Simulation summary

r2SCAN+rVV10 gives one CO molecule in H-containing amorphous SiOCN (11 at.% H, simulated as Si₄₀O₄₀N₁₈C₁₀H₁₄) (at one cell's bottleneck, in a ring of 7 Si, 2 N and 5 O atoms, centred 1.76 Å from the nearest atom of the undisturbed glass, closest contact C to O 2.35 Å, at the transition state) (remark: the glass is a bond-switching model; for the intact gas, which may also react with the glass) a Bader charge q_mol of the molecule of -0.04 e, a bond distance within the molecule of 1.140 Å, a maximum host-atom displacement of 1.40 Å and a deformation energy of the glass of 0.89 eV. r2SCAN+rVV10 predicts that one NO molecule in SiO₂ (amorphous) (at one cell's lowest site, centred 2.97 Å from the nearest atom of the undisturbed glass, closest contact N to O 2.87 Å, at rest) (remark: a learned potential made the glass; the search can miss sites where the gas takes an electron or reacts) has a Bader charge q_mol of the molecule of -0.01 e, a fraction of the free-molecule spin retained on the molecule of 0.99, a bond distance within the molecule of 1.166 Å, a maximum host-atom displacement of 0.14 Å and a deformation energy of the glass of 0.01 eV. r2SCAN+rVV10 gives one triplet O2 molecule in Si₄O₅N₂ (amorphous) (at one cell's lowest site, centred 2.67 Å from the nearest atom of the undisturbed glass, closest contact O to O 2.77 Å, at rest) (remark: a learned potential made the glass; the search can miss sites where the gas takes an electron or reacts) a Bader charge q_mol of the molecule of -0.03 e, a fraction of the free-molecule spin retained on the molecule of 0.99, a bond distance within the molecule of 1.223 Å, a maximum host-atom displacement of 0.08 Å and a deformation energy of the glass of 0.02 eV. r2SCAN+rVV10 gives one H2O molecule in ZrO₂ (amorphous) (at one cell's lowest site, centred 1.95 Å from the nearest atom of the undisturbed glass, closest contact H to O 1.36 Å, at rest) (remark: a learned potential made the glass; bonds of the glass change; for the intact gas, which may also react with the glass) a Bader charge q_mol of the molecule of -0.06 e, a longest intramolecular bond length of 1.059 Å, a maximum host-atom displacement of 0.72 Å, a deformation energy of the glass of 1.38 eV and a strain energy still stored in the matrix after removal of the gas species of 0.16 eV. r2SCAN+rVV10 predicts that one CH4 molecule in hydrogenated amorphous silicon carbide (SiC:H) with 42% H (modelled as Si40C44H60) (at one cell's bottleneck, in a ring of 9 Si and 9 C atoms, centred 1.53 Å from the nearest atom of the undisturbed glass, closest contact H to H 1.67 Å, at the transition state) (remark: the glass is a bond-switching model) has a Bader charge q_mol of the molecule of -0.01 e, a longest intramolecular bond length of 1.091 Å, a maximum host-atom displacement of 1.29 Å and a deformation energy of the glass of 1.35 eV. r2SCAN+rVV10 gives one H2 molecule in non-crystalline SiCN hydrogenated to 39 at.% H (cell formula Si₃₆N₂₂C₂₈H₅₄) (at one cell's lowest site, centred 2.32 Å from the nearest atom of the undisturbed glass, closest contact H to H 2.29 Å, at rest) (remark: the glass is a bond-switching model) a Bader charge q_mol of the molecule of -0.01 e, a bond distance within the molecule of 0.747 Å, a maximum host-atom displacement of 0.21 Å and a deformation energy of the glass of 0.01 eV. r2SCAN+rVV10 predicts that one Cl2 molecule in porous OSG (SiCOH) network of composition Si₂₇C₁₈O₄₅H₅₄ with three Si atoms for every two methyl groups (at one cell's bottleneck, centred 2.77 Å from the nearest atom of the undisturbed glass, closest contact Cl to H 2.62 Å, at the transition state) (remark: the glass is a bond-switching model; for the intact gas, which may also react with the glass; a lower path may be missing; the top is approximate, as no saddle converged) has a Bader charge q_mol of the molecule of -0.02 e, a bond distance within the molecule of 1.988 Å, a maximum host-atom displacement of 0.41 Å and a deformation energy of the glass of 0.02 eV. r2SCAN+rVV10 gives one H2 molecule in amorphous Si₄₀O₇₀ cell representing SiOₓ at x = 1.75 (at one cell's bottleneck, in a ring of 10 Si and 9 O atoms, centred 2.15 Å from the nearest atom of the undisturbed glass, closest contact H to O 2.30 Å, at the transition state) (remark: the glass is a bond-switching model) a Bader charge q_mol of the molecule of 0.01 e, a bond distance within the molecule of 0.739 Å, a maximum host-atom displacement of 0.34 Å and a deformation energy of the glass of 0.15 eV. r2SCAN+rVV10 predicts that one HF molecule in amorphous silicon oxycarbide with 9% C and no H (modelled as Si42C10O64) (at one cell's lowest site, centred 2.59 Å from the nearest atom of the undisturbed glass, closest contact H to O 1.68 Å, at rest) (remark: the glass is a bond-switching model; for the intact gas, which may also react with the glass) has a Bader charge q_mol of the molecule of -0.04 e, a bond distance within the molecule of 0.954 Å, a maximum host-atom displacement of 0.06 Å and a deformation energy of the glass of 0.06 eV. r2SCAN+rVV10 predicts that one CH4 molecule in BPSG dielectric containing three boron and two phosphorus atoms per 14 silicon atoms (represented by Si₂₈B₆P₄O₇₅) (at one cell's lowest site, centred 3.03 Å from the nearest atom of the undisturbed glass, closest contact H to O 2.47 Å, at rest) (remark: the glass is a bond-switching model) has a Bader charge q_mol of the molecule of 0.02 e, a longest intramolecular bond length of 1.095 Å, a maximum host-atom displacement of 0.12 Å and a deformation energy of the glass of 0.01 eV. r2SCAN+rVV10 predicts that one CO molecule in phosphosilicate glass with one P to eight Si (modelled as Si32P4O74) (at one cell's lowest site, centred 2.76 Å from the nearest atom of the undisturbed glass, closest contact C to O 2.68 Å, at rest) (remark: the glass is a bond-switching model) has a Bader charge q_mol of the molecule of -0.01 e, a bond distance within the molecule of 1.137 Å, a maximum host-atom displacement of 0.12 Å and a deformation energy of the glass of 0.02 eV. r2SCAN+rVV10 gives one H2 molecule in Si₃N₄ (amorphous) (at one cell's lowest site, centred 2.68 Å from the nearest atom of the undisturbed glass, closest contact H to N 2.50 Å, at rest) (remark: a learned potential made the glass; for the intact gas, which may also react with the glass) a Bader charge q_mol of the molecule of -0.02 e, a bond distance within the molecule of 0.747 Å, a maximum host-atom displacement of 0.06 Å and a deformation energy of the glass of 0.01 eV.